Sc2Pd (Fd-3m): theory against experiment

Lattice constant a. Experiment gives 12.442 Å (E9_3) and 12.427 Å (Ti2Ni type). Calculations give 12.45 Å with r2SCAN.